Relaxed structures from a DFT study of interstitial O near the interface of amorphous ZrO2 on amorphous Al2O3

They can include metastable forms and reference structures, such as a clean host or a free molecule. Learned potentials proposed many of the starting structures, and made any amorphous part.

A periodic cell (Al52O159Zr40), relaxed in r2SCAN:
251
Lattice="11 0 0 0 11 0 0 0 23.5601" pbc="T T T"
O 0.693 4.497 0.139
Al 3.277 7.119 0.098
Zr 0.014 6.549 0.165
Zr 4.614 2.249 0.433
Zr 1.099 9.456 0.388
O 9.593 3.088 0.514
O 7.079 7.227 0.544
O 2.294 0.142 0.581
O 3.717 5.391 0.558
Zr 8.12 1.772 0.815
O 10.088 8.283 1.046
Zr 8.03 8.907 1.045
Zr 4.474 9.976 1.058
O 1.656 7.537 1.279
O 4.37 7.758 1.43
O 8.597 10.922 1.417
O 7.43 4.957 1.613
O 0.831 1.931 1.663
O 6.309 9.808 1.757
Zr 5.348 5.78 1.889
O 4.331 1.06 2
O 4.996 3.656 2.01
O 10.207 5.857 2.116
Zr 10.989 3.794 2.159
O 0.752 9.797 2.395
O 6.953 1.597 2.584
O 3.322 9.858 2.723
Zr 2.076 0.59 2.766
O 1.611 4.311 3.061
Zr 10.628 8.039 3.056
O 8.489 8.919 3.107
Zr 2.96 7.915 3.259
Zr 8.281 5.327 3.418
O 3.927 6.13 3.379
O 6.63 6.684 3.387
Zr 7.423 10.765 3.454
Zr 5.182 2.369 3.597
O 9.487 3.589 3.579
O 1.237 7.044 3.921
O 3.291 1.589 4.118
O 9.077 0.725 4.189
O 6.935 3.904 4.225
O 9.384 6.949 4.399
O 0.975 0.742 4.466
O 6.043 9.552 4.454
Zr 2.65 4.982 4.604
O 4.396 3.9 4.701
Zr 7.452 7.937 4.874
Zr 8.351 2.486 5.027
O 10.899 8.957 4.961
O 6.488 1.419 5.141
O 3.422 8.378 5.167
Zr 10.406 10.827 5.521
O 1.796 3.394 5.641
O 8.459 9.673 5.634
O 7.526 5.964 5.695
Zr 2.336 1.408 5.976
Zr 5.816 4.754 5.984
Zr 10.905 7.147 6.064
Zr 4.771 9.45 6.145
O 1.602 5.918 6.166
O 4.153 0.418 6.29
O 10.038 1.956 6.277
O 10.195 5.171 6.289
O 4.161 5.915 6.449
O 7.722 3.45 6.721
O 6.501 8.305 6.661
O 1.301 10.855 6.771
O 4.872 3.265 7.193
Zr 0.74 4.133 7.22
Zr 5.756 1.423 7.443
O 1.103 8.095 7.448
Zr 8.493 5.248 7.534
O 7.786 0.809 7.642
O 9.374 7.329 7.642
Zr 7.815 9.696 7.576
O 9.925 10.457 7.578
Zr 2.883 6.912 7.674
O 1.576 2.325 7.908
O 5.828 10.358 7.925
O 6.428 5.314 7.964
O 3.759 8.752 7.97
Zr 9.552 1.625 8.251
O 10.013 3.747 8.435
O 1.534 5.477 8.548
Zr 0.749 9.879 8.454
O 4.003 1.021 8.885
Zr 5.111 4.241 9.038
O 6.189 2.435 9.227
O 4.1 6.084 9.44
O 0.006 0.757 9.516
O 8.395 9.29 9.496
Zr 4.315 10.062 9.537
O 8.588 5.599 9.567
O 3.23 3.657 9.74
Zr 2.245 1.79 9.781
O 2.195 10.451 9.813
Zr 9.474 7.453 9.905
O 0.07 8.711 10.043
O 8.927 2.182 10.126
O 5.786 8.506 10.179
O 2.298 7.422 10.329
Zr 2.144 5.333 10.487
O 0.861 3.697 10.628
Zr 9.601 4.074 10.622
O 5.843 10.967 10.68
Zr 5.623 1.902 11.111
O 5.587 4.056 11.083
O 10.658 6.058 11.091
Zr 4.47 7.305 11.116
Zr 7.291 9.622 11.197
O 3.696 1.631 11.444
Zr 10.172 0.884 11.458
O 3.673 9.17 11.453
O 8.466 7.851 11.597
Zr 1.56 8.964 11.579
O 1.286 1.427 11.77
O 8.21 0.351 11.942
O 8.232 4.474 12.144
O 10.188 2.783 12.246
O 3.262 5.886 12.198
O 6.175 6.569 12.226
Al 6.508 4.835 12.303
O 10.939 10.123 12.273
Al 0.907 3.173 12.362
Al 2.749 1.196 12.905
O 6.469 2.113 12.949
Al 10.796 6.275 12.866
O 1.147 7.461 13.034
Al 7.574 7.345 13.116
O 0.73 4.787 13.199
O 6.988 9.097 13.179
O 2.095 10.455 13.445
Al 8.107 1.356 13.52
O 2.227 2.864 13.563
O 4.289 0.578 13.74
O 9.129 6.31 13.684
O 9.845 0.833 13.789
Al 2.754 6.57 13.792
O 3.637 8.151 14.046
Al 0.284 10.713 14.027
O 6.619 4.595 14.066
Al 8.409 4.562 14.141
Al 5.619 1.491 14.391
Al 3.6 9.987 14.426
O 8.636 2.835 14.465
O 7.037 0.443 14.726
O 4.398 5.801 14.651
Al 1.54 4.066 14.836
O 6.785 7.293 14.896
Al 6.839 9.665 14.852
O 0.84 1.177 15.119
Al 10.219 2.139 15.088
O 1.989 5.786 15.24
Al 4.925 7.472 15.153
Al 5.401 4.552 15.326
O 10.551 9.712 15.267
O 10.836 3.836 15.471
O 5.169 9.456 15.457
O 5.224 2.731 15.61
O 8.137 9.154 15.926
O 3.18 10.907 15.927
O 8.44 5.213 15.971
Al 8.188 7.289 16.1
Al 2.192 1.349 16.226
O 2.393 3.188 16.183
O 1.764 8.483 16.287
O 9.987 7.091 16.368
O 9.605 1.235 16.48
Al 0.002 8.535 16.49
Al 9.26 10.435 16.536
Al 10.267 5.199 16.601
O 4.282 7.248 16.813
Al 2.385 6.149 16.967
O 5.849 4.854 17.068
Al 4.341 10.293 17.182
Al 5.534 2.338 17.386
Al 7.642 4.67 17.509
O 0.768 5.457 17.508
O 5.393 0.646 17.626
O 7.26 2.846 17.556
O 1.72 7.739 17.588
O 7.319 7.096 17.668
O 10.393 9.712 17.744
Al 8.536 1.673 17.77
O 8.043 10.995 17.848
O 2.508 1.532 17.938
Al 2.536 3.356 17.982
Al 5.566 7.556 17.978
O 9.591 4.401 18.116
O 3.223 5.094 18.116
O 5.477 9.27 18.174
O 2.942 10.074 18.375
O 4.44 3.099 18.628
Al 4.937 4.915 18.673
Al 6.778 10.291 18.827
Al 2.146 8.713 19.021
O 1.149 3.513 19.137
Al 0.165 5.026 19.192
O 9.148 2.073 19.342
O 7.587 5.104 19.258
Al 2.668 0.508 19.45
O 5.269 6.551 19.367
Al 7.968 6.975 19.445
Al 10.658 10.375 19.377
O 7.584 8.872 19.644
O 0.833 0.624 19.714
O 9.693 6.888 19.66
Al 8.802 3.852 19.79
O 0.643 9.001 19.87
O 1.118 6.249 20.141
O 3.043 7.926 20.247
O 6.664 0.426 20.281
Al 0.952 2.285 20.394
O 2.711 1.985 20.493
O 5.323 4.418 20.486
Al 3.947 3.194 20.604
Al 10.975 7.542 20.602
O 9.428 10.779 20.552
Al 8.237 1.268 20.709
O 10.25 4.256 20.741
O 3.73 10.616 20.755
Al 2.675 6.297 21.022
O 7.817 3.037 21.059
Al 5.701 6.079 21.197
O 7.232 6.979 21.16
O 2.95 4.515 21.351
Al 7.226 8.724 21.361
Al 3.966 8.872 21.443
Al 5.25 0.287 21.458
O 5.037 2.215 21.617
O 5.649 9.375 21.74
Al 6.359 3.456 21.856
O 4.317 6.941 21.976
O 0.401 2.394 22.097
O 0.044 8.049 22.306
Al 9.505 10.613 22.303
O 8.435 0.993 22.483
Al 10.312 3.847 22.55
O 6.374 5.068 22.605
O 8.383 9.275 22.576
O 1.929 6.341 22.666
O 9.384 5.494 22.95
Al 2.459 4.534 23.125
O 3.094 8.919 23.071
O 0.037 10.943 23.066
O 5.065 0.35 23.237
O 2.727 2.762 23.44
Al 1.235 1.519 23.49
O 6.562 2.695 23.512
Al 7.727 5.688 23.55

A periodic cell (Al52O159Zr40, charge +1, net moment 1 μB), relaxed in r2SCAN:
251
Lattice="11 0 0 0 11 0 0 0 23.5601" pbc="T T T"
Al 7.737 5.674 0.013
O 0.704 4.533 0.159
Zr 0.015 6.563 0.244
Zr 1.069 9.495 0.394
O 2.281 0.163 0.54
Zr 4.614 2.301 0.465
O 3.852 5.383 0.503
O 9.578 3.103 0.562
O 6.973 7.174 0.563
Zr 8.086 1.79 0.813
O 9.915 8.227 1.04
Zr 7.929 8.885 1.028
Zr 4.42 10.027 1.064
O 8.537 10.909 1.331
O 1.382 7.628 1.487
O 4.324 7.763 1.456
O 7.431 4.938 1.625
O 0.834 1.951 1.663
O 6.236 9.811 1.781
Zr 5.389 5.783 1.945
O 4.282 1.067 2.001
O 4.998 3.659 2.051
O 10.172 5.798 2.127
Zr 10.989 3.796 2.201
O 0.593 9.946 2.339
O 6.914 1.587 2.55
O 3.196 9.84 2.683
Zr 2.041 0.618 2.773
Zr 10.633 8.118 3.013
O 1.633 4.329 3.058
O 8.443 8.952 3.097
Zr 2.937 7.895 3.288
Zr 8.318 5.333 3.433
O 3.924 6.125 3.395
O 6.648 6.688 3.401
Zr 7.408 10.769 3.456
Zr 5.186 2.352 3.623
O 9.511 3.595 3.629
O 1.203 7.06 4.015
O 3.307 1.568 4.14
O 9.07 0.731 4.176
O 6.953 3.9 4.228
O 9.403 6.984 4.372
O 0.975 0.777 4.476
O 6.05 9.567 4.478
Zr 2.68 4.948 4.623
O 4.418 3.886 4.727
Zr 7.48 7.948 4.879
O 10.923 8.998 4.923
Zr 8.365 2.488 5.045
O 6.503 1.412 5.131
O 3.44 8.397 5.161
Zr 10.415 10.842 5.513
O 1.795 3.375 5.639
O 8.486 9.672 5.637
O 7.566 5.96 5.683
Zr 2.364 1.401 5.994
Zr 5.854 4.755 5.99
Zr 10.989 7.14 5.978
O 1.657 5.887 6.186
Zr 4.793 9.445 6.17
O 4.184 0.417 6.333
O 10.06 1.955 6.28
O 10.238 5.193 6.293
O 4.201 5.919 6.46
O 7.738 3.454 6.727
O 6.525 8.299 6.666
O 1.344 10.837 6.758
O 4.902 3.255 7.198
Zr 0.766 4.122 7.231
O 1.117 8.072 7.432
Zr 5.799 1.418 7.455
Zr 8.53 5.258 7.529
O 7.825 0.796 7.628
O 9.361 7.343 7.644
Zr 7.859 9.672 7.576
O 9.974 10.455 7.573
Zr 2.911 6.895 7.692
O 1.634 2.314 7.92
O 6.462 5.318 7.968
O 3.778 8.746 7.987
O 5.869 10.348 7.95
Zr 9.59 1.6 8.253
O 10.05 3.725 8.427
Zr 0.806 9.868 8.441
O 1.561 5.459 8.569
O 4.089 1.035 8.953
Zr 5.139 4.236 9.025
O 6.254 2.445 9.222
O 4.125 6.069 9.422
O 0.06 0.736 9.522
O 8.482 9.309 9.49
O 8.649 5.57 9.562
Zr 4.369 10.056 9.554
Zr 2.283 1.784 9.806
O 3.257 3.651 9.774
Zr 9.558 7.435 9.842
O 2.254 10.441 9.82
O 0.133 8.718 10.049
O 8.979 2.161 10.124
O 5.84 8.491 10.17
O 2.343 7.41 10.326
Zr 2.148 5.319 10.508
O 0.879 3.653 10.636
Zr 9.633 4.041 10.611
O 5.884 10.943 10.737
Zr 5.633 1.894 11.077
O 5.606 4.066 11.069
O 10.746 6.024 11.053
Zr 4.508 7.275 11.078
Zr 7.366 9.601 11.16
Zr 10.235 0.83 11.458
O 3.72 1.619 11.478
O 8.522 7.776 11.51
O 3.732 9.133 11.48
Zr 1.615 8.956 11.58
O 1.319 1.402 11.792
O 8.275 0.342 11.924
O 8.252 4.464 12.142
O 3.299 5.903 12.224
O 10.204 2.723 12.277
Al 6.527 4.834 12.287
O 6.201 6.584 12.257
O 10.987 10.086 12.321
Al 0.921 3.14 12.371
Al 10.837 6.254 12.829
Al 2.775 1.2 12.938
O 6.507 2.108 12.908
O 1.165 7.446 13.018
Al 7.705 7.311 13.057
O 7.23 9.078 13.142
O 0.755 4.767 13.188
Al 8.157 1.358 13.479
O 2.159 10.455 13.464
O 2.246 2.871 13.576
O 9.198 6.273 13.655
O 4.292 0.652 13.829
Al 2.732 6.583 13.805
O 9.848 0.739 13.864
O 6.617 4.569 14.048
Al 8.421 4.539 14.111
O 3.55 8.144 14.141
Al 0.342 10.66 14.074
Al 5.671 1.545 14.378
Al 3.682 9.995 14.432
O 8.67 2.82 14.454
O 7.085 0.492 14.715
O 4.412 5.868 14.72
Al 1.539 4.072 14.826
O 6.927 7.217 14.812
Al 6.977 9.726 14.753
Al 5.12 7.529 14.87
O 0.876 1.181 15.097
Al 10.241 2.108 15.081
O 5.311 9.381 15.109
O 1.928 5.817 15.25
Al 5.417 4.584 15.319
O 10.786 9.668 15.433
O 10.851 3.816 15.482
O 5.24 2.768 15.615
O 8.431 5.178 15.949
O 8.207 9.156 15.886
Al 8.25 7.269 16.05
O 3.179 10.855 15.976
Al 2.192 1.373 16.218
O 2.394 3.203 16.191
O 10.002 7.056 16.334
O 9.678 1.235 16.519
Al 10.216 5.148 16.584
Al 9.269 10.45 16.565
Al 10.968 8.482 16.712
O 5.016 7.37 16.767
Al 2.107 6.257 16.98
O 5.83 4.844 17.092
O 3.736 7.511 17.092
Al 5.511 2.531 17.412
O 1.479 7.92 17.421
Al 7.642 4.697 17.524
Al 4.066 10.611 17.467
O 7.264 2.885 17.582
O 0.638 5.498 17.561
O 7.928 0.075 17.741
Al 8.546 1.71 17.737
O 7.531 7.046 17.712
O 5.312 0.844 17.808
O 2.522 1.522 17.949
O 10.248 9.701 17.859
Al 2.521 3.408 17.976
O 3.152 5.265 18.037
O 5.291 9.485 18.041
O 9.522 4.358 18.108
Al 6.051 7.952 18.318
O 2.719 10.139 18.511
O 4.322 3.248 18.608
Al 4.848 5.09 18.641
Al 6.545 10.61 18.692
Al 2.021 8.637 18.947
O 1.131 3.585 19.105
Al 0.109 5.092 19.247
O 9.146 1.996 19.343
O 7.588 5.045 19.319
O 5.352 6.689 19.321
O 7.207 8.953 19.425
Al 8.091 6.757 19.48
Al 10.592 10.401 19.456
Al 2.491 0.578 19.578
O 9.79 6.787 19.688
O 0.69 0.727 19.784
Al 8.795 3.756 19.776
O 0.583 9.014 19.911
O 1.112 6.25 20.235
O 2.983 7.962 20.232
O 6.593 0.487 20.288
Al 0.828 2.432 20.428
O 5.233 4.529 20.432
O 2.605 2.089 20.52
Al 3.875 3.282 20.605
O 9.289 10.676 20.581
Al 8.193 1.243 20.711
O 10.264 4.142 20.734
Al 10.993 7.559 20.687
O 3.641 10.719 20.798
O 7.75 2.996 20.995
Al 5.764 6.141 21.131
Al 2.67 6.346 21.079
O 7.294 7.097 21.066
Al 7.155 8.853 21.215
O 2.897 4.573 21.397
Al 3.886 8.969 21.402
Al 5.186 0.366 21.474
O 4.978 2.292 21.595
O 5.575 9.436 21.674
Al 6.335 3.486 21.821
O 4.364 6.975 21.913
O 0.379 2.419 22.165
O 0.044 8.06 22.369
Al 9.42 10.602 22.365
O 8.419 1.035 22.474
O 6.483 5.116 22.472
O 8.251 9.285 22.545
Al 10.306 3.86 22.616
O 2.002 6.429 22.788
O 9.389 5.497 22.94
O 10.992 10.921 23.04
O 3.108 8.917 23.079
O 5.068 0.403 23.247
Al 2.475 4.575 23.177
Al 1.254 1.559 23.5
O 2.73 2.802 23.472
O 6.546 2.756 23.484
Al 3.511 7.117 23.552

A periodic cell (Al52O159Zr40, charge +1, net moment 1 μB), relaxed in r2SCAN:
251
Lattice="11 0 0 0 11 0 0 0 23.5601" pbc="T T T"
O 0.684 4.498 0.14
Al 3.272 7.12 0.098
Zr 0.006 6.548 0.162
Zr 4.604 2.25 0.429
Zr 1.091 9.454 0.38
O 9.588 3.087 0.515
O 2.288 0.14 0.587
O 3.71 5.391 0.562
O 7.066 7.223 0.556
Zr 8.113 1.775 0.814
O 10.074 8.283 1.04
Zr 8.018 8.903 1.038
Zr 4.462 9.979 1.06
O 1.638 7.539 1.289
O 4.355 7.758 1.439
O 8.58 10.925 1.438
O 7.423 4.952 1.609
O 0.823 1.925 1.669
O 6.298 9.804 1.757
Zr 5.339 5.78 1.885
O 4.327 1.06 2.002
O 4.988 3.657 2.016
O 10.192 5.853 2.118
Zr 10.979 3.788 2.152
O 0.742 9.799 2.393
O 6.957 1.603 2.606
O 3.317 9.856 2.739
Zr 2.068 0.582 2.767
O 1.607 4.306 3.049
Zr 10.62 8.046 3.042
O 8.481 8.914 3.109
Zr 2.949 7.913 3.262
Zr 8.278 5.322 3.401
O 3.918 6.129 3.384
O 6.624 6.673 3.395
Zr 7.422 10.76 3.434
Zr 5.178 2.369 3.592
O 9.48 3.58 3.581
O 1.222 7.048 3.924
O 3.296 1.572 4.127
O 9.057 0.713 4.233
O 6.933 3.905 4.232
O 9.371 6.946 4.399
O 0.977 0.729 4.482
O 6.046 9.56 4.463
Zr 2.64 4.972 4.588
O 4.388 3.893 4.706
Zr 7.439 7.929 4.877
O 10.894 8.96 4.949
Zr 8.343 2.491 5.038
O 6.471 1.44 5.181
O 3.42 8.356 5.192
Zr 10.41 10.813 5.525
O 1.781 3.378 5.626
O 7.5 5.968 5.724
O 8.476 9.631 5.668
Zr 2.35 1.409 5.973
Zr 5.804 4.742 5.983
Zr 10.874 7.13 6.031
O 1.56 5.899 6.139
Zr 4.771 9.448 6.147
O 4.163 0.421 6.325
O 10.052 1.983 6.296
O 10.149 5.163 6.293
O 4.13 5.887 6.463
O 7.678 3.45 6.734
O 6.486 8.306 6.672
O 1.34 10.841 6.789
O 4.854 3.248 7.204
Zr 0.7 4.099 7.184
Zr 5.782 1.421 7.425
O 1.06 8.092 7.413
Zr 8.46 5.242 7.547
Zr 2.838 6.92 7.622
Zr 7.831 9.665 7.59
O 9.961 10.445 7.586
O 7.81 0.789 7.65
O 9.336 7.323 7.667
O 1.589 2.319 7.916
O 6.389 5.327 7.991
O 3.738 8.751 7.968
O 5.842 10.355 7.952
Zr 9.577 1.597 8.256
O 9.992 3.735 8.444
Zr 0.799 9.873 8.442
O 1.515 5.44 8.508
O 4.042 1.009 8.955
Zr 5.076 4.23 9.027
O 6.199 2.458 9.231
O 0.043 0.732 9.527
O 4.007 6.149 9.462
O 8.462 9.308 9.522
Zr 4.344 10.017 9.537
O 8.568 5.589 9.591
O 3.207 3.679 9.748
Zr 2.25 1.768 9.789
Zr 9.459 7.426 9.896
O 2.224 10.438 9.855
O 8.957 2.148 10.137
O 1.998 7.497 10.076
O 0.106 8.658 10.076
O 5.883 8.486 10.153
Zr 2.075 5.317 10.444
O 0.862 3.662 10.617
Zr 9.605 4.052 10.618
O 5.802 10.919 10.79
Zr 5.601 1.884 11.084
O 5.559 4.1 11.08
O 10.689 6.024 11.065
Zr 4.709 7.183 11.111
Zr 7.347 9.639 11.218
O 3.667 8.925 11.341
Zr 10.191 0.899 11.467
O 3.683 1.683 11.465
O 8.509 7.849 11.613
Zr 1.554 8.982 11.623
O 1.292 1.422 11.792
O 8.223 0.364 11.947
O 3.193 6.06 12.088
O 8.265 4.431 12.151
O 6.283 6.511 12.241
O 10.209 2.793 12.259
Al 6.554 4.747 12.325
O 10.952 10.122 12.274
Al 0.927 3.174 12.368
Al 10.806 6.263 12.847
Al 2.756 1.213 12.924
O 6.468 2.144 12.919
O 1.122 7.484 13.02
Al 7.638 7.336 13.145
O 0.786 4.808 13.168
O 7.014 9.08 13.18
O 2.119 10.444 13.424
Al 8.114 1.372 13.516
O 2.246 2.879 13.57
O 4.296 0.584 13.735
O 9.161 6.286 13.677
O 9.857 0.835 13.783
Al 2.755 6.607 13.77
Al 0.294 10.72 14.035
O 6.648 4.583 14.086
O 3.634 8.174 14.052
Al 8.438 4.557 14.179
Al 5.622 1.515 14.372
Al 3.617 9.996 14.442
O 8.644 2.828 14.476
O 4.417 5.813 14.57
O 7.034 0.459 14.699
Al 1.558 4.085 14.838
Al 6.848 9.684 14.846
O 6.808 7.282 14.896
O 0.859 1.182 15.104
Al 10.233 2.143 15.087
Al 4.937 7.482 15.137
O 2.016 5.805 15.226
Al 5.4 4.567 15.317
O 10.564 9.717 15.268
O 10.839 3.859 15.438
O 5.184 9.458 15.443
O 5.216 2.742 15.597
O 8.143 9.17 15.92
O 3.187 10.917 15.929
O 8.454 5.218 15.977
Al 8.191 7.31 16.12
Al 2.199 1.361 16.231
O 2.39 3.199 16.185
O 1.772 8.49 16.29
O 9.989 7.104 16.369
O 9.624 1.242 16.483
Al 0.011 8.542 16.497
Al 9.269 10.443 16.543
Al 10.273 5.211 16.603
O 4.293 7.231 16.788
Al 2.398 6.163 16.964
O 5.848 4.863 17.058
Al 4.335 10.312 17.199
Al 5.537 2.348 17.378
O 7.264 2.852 17.537
Al 7.643 4.672 17.506
O 0.779 5.465 17.495
O 5.401 0.654 17.624
O 1.733 7.748 17.593
O 7.316 7.106 17.671
O 10.399 9.718 17.747
O 8.044 0.003 17.841
Al 8.54 1.681 17.766
O 2.515 1.54 17.939
Al 2.544 3.366 17.985
Al 5.561 7.56 17.974
O 9.602 4.41 18.118
O 3.228 5.103 18.113
O 5.47 9.275 18.165
O 2.936 10.085 18.379
O 4.446 3.106 18.623
Al 4.942 4.92 18.672
Al 6.773 10.302 18.821
Al 2.144 8.724 19.03
O 1.154 3.521 19.134
Al 0.171 5.03 19.186
O 9.137 2.084 19.342
O 7.586 5.106 19.252
O 5.267 6.558 19.364
Al 7.961 6.981 19.449
Al 10.657 10.385 19.381
Al 2.663 0.519 19.457
O 7.574 8.88 19.641
O 0.829 0.637 19.714
O 9.685 6.9 19.661
Al 8.805 3.861 19.794
O 0.64 9.011 19.877
O 1.114 6.258 20.137
O 6.658 0.434 20.28
O 3.041 7.931 20.251
Al 0.949 2.299 20.396
O 2.709 1.995 20.495
O 5.323 4.423 20.486
Al 3.947 3.202 20.608
Al 10.97 7.549 20.601
O 9.422 10.788 20.552
Al 8.231 1.276 20.711
O 10.257 4.259 20.74
O 3.723 10.622 20.759
Al 2.669 6.302 21.023
O 7.825 3.048 21.073
Al 5.693 6.085 21.199
O 7.225 6.985 21.163
O 2.947 4.521 21.354
Al 7.217 8.731 21.357
Al 3.961 8.877 21.447
Al 5.245 0.291 21.459
O 5.034 2.221 21.623
O 5.644 9.382 21.744
Al 6.358 3.461 21.86
O 4.311 6.945 21.981
O 0.394 2.394 22.1
O 0.043 8.053 22.308
Al 9.5 10.615 22.3
O 8.425 0.991 22.489
Al 10.305 3.847 22.546
O 6.362 5.072 22.61
O 8.376 9.278 22.576
O 1.922 6.344 22.67
O 9.376 5.495 22.948
Al 2.451 4.535 23.126
O 3.086 8.921 23.076
O 0.028 10.945 23.07
O 5.055 0.352 23.24
O 2.717 2.762 23.443
Al 1.228 1.519 23.492
O 6.555 2.699 23.52
Al 7.72 5.69 23.546
